Simulation summary

Q: What does HSE06 give for F$_{6}$Hg$_{2}$Re (#162)?
A: The largest unsigned sphere-projected magnetic moment among rhenium sites is 0.89 μB.

Task: estimate the r²SCAN+rVV10 result for Ba3Rh2Bi4 (C2/m).
Answer: Ba-5d N(E$_{F}$) per eV per Ba atom 0.31, Rh-4d N(E$_{F}$) per eV per Rh atom 0.73, Bi-6s N(E$_{F}$) per eV per Bi atom 0.022 and Bi-6p N(E$_{F}$) per eV per Bi atom 0.34

Task: estimate the r²SCAN+rVV10 shifted to the HSE06 gap result for C$_{20}$H$_{13}$ClO$_{3}$ (#2).
Answer: principal index of refraction at λ = 589 nm with vibration direction 44° from c 1.70, n (λ = 589 nm, E at 30° to a) 1.93 and principal index of refraction at λ = 589 nm with vibration direction 46° from c 1.99

Task: estimate the r2SCAN result for EuFSbZn (#129).
Answer: atomic volume 21.3 Å^3/atom